DFT-PBEsol predicts that the (001) surface of ScHf3S6 (C2/m) has a γ_surf of 0.6 J m-2.
DFT-HSE06 predicts that Bi8Te3 (R-3m) has a calculated bandgap energy of 0.0 eV.
DFT-PBEsol gives the (31-1) surface of Nb2Cr2C3 (C2/m) (no spin) an electron work function of 4.1 eV.
G0W0 with spin-orbit coupling gives YBiTe3 (R3m) a calculated bandgap energy of 0.4 eV.
a search for surface states (r²SCAN) predicts that La3YO6 (Ia-3) has a calculated E_g(surface, semilocal) of 3.11 eV.
DFT-r2SCAN gives a (111)-oriented CaGeO3 surface (Cmcm) a γ_surf of 1.0 J m-2.
DFT-r2SCAN gives an interstitial Fe atom (Fe_i) in MnP-type PdGe (Pnma) a binding energy (BE) of one additional Fe atom of -1.24 eV, a relaxation volume of one Fe interstitial of 14.6 Å³ and a net spin moment change of the simulation cell after inserting one iron atom of 2.08 μ_B.
DFT-r2SCAN predicts that InO(OH) (Pmn21) has a shear modulus of 67 GPa and a Young's modulus E of 173 GPa.
DFT-HSE06 predicts that InOsO4 (P21/c) has a calculated bandgap energy of 1.7 eV.
r²SCAN+rVV10 gives a (211)-oriented Th4Ru7Sb6 surface (Im-3m) an electron work function of 3.8 eV.
DFT-r2SCAN gives interstitial Se in YTaPt6 (P4/mmm) (remark: with the framework broken) a binding energy (BE) of one additional Se atom of -4.57 eV.
PBE0 gives PbGeF6 (P21/c) (no spin) a ΔE_f of -2.6 eV atom⁻¹.
r²SCAN+rVV10 predicts that LaRhS3 (Pnma) has an atomic volume of 19 Å3/atom.
r²SCAN+rVV10 gives the (011) surface of AcSiSe3 (P21/c) a valence band maximum below the vacuum level of 5.2 eV.
DFT (LDA) gives Hf3TaAl2C2 (P3m1) a magnetic moment of 0.0 Bohr magnetons per atom.
RPBE predicts that the (130) surface of Ta3GeC (Cmcm) has an adsorption energy of atomic hydrogen at the GGA-RPBE level of -0.69 eV.
DFT-r2SCAN predicts that a (100)-oriented LiVO3 surface (P-1) has a valence band maximum below the vacuum level of 8.3 eV.
DFT-r2SCAN gives a (10-11)-oriented PdRhO2 delafossite surface a γ_surf of 1.6 J m-2.
an optimally tuned hybrid (PBE-based) gives La2Mo2O9 (P1) a tuned fraction of short-range exact exchange of 22.6 % and a spatial spread of the Wannier orbital on which the hybrid functional is tuned of 1.56 Å².
r²SCAN+rVV10 gives HgInAsTe (R3m) a calculated bandgap energy of 0.0 eV.
r²SCAN+rVV10 predicts that LaSnSe3 (P21/c) has a magnetic moment of 0.0 Bohr magnetons per atom.
DFT-r2SCAN gives AgCuGa2Se4 (I-4) a calculated direct band gap of 0.55 eV.
DFT-r2SCAN gives U2Pt3Al (P63/mmc) a magnetic moment of 0.0 Bohr magnetons per atom.
DFT-r2SCAN gives a (11-24)-oriented SrLaAl surface (P63/mmc) an electron work function of 2.7 eV.